Mg2GdLi (I4/mmm) by PBEsol+SOC -> calculated band gap 0.00 eV